With HSE06-D3(BJ)//r²SCAN+rVV10 with a ωB97M-V cluster correction, we obtain for the etch step (*O)2SiF2 + CH2F2(g) → (*O)SiF3 + *OCH2F (CH2F2 breaking the Si-O back bond) on α-quartz SiO2(0001) with 9.7 geminal silanols per nm² (1.44 nm² cell) (remark: not checked against measurements) an adsorption energy ΔE_ads of the unreacted species (more negative = more strongly bound) of -0.33 eV and a reaction energy from separated reactants to product of 1.46 eV.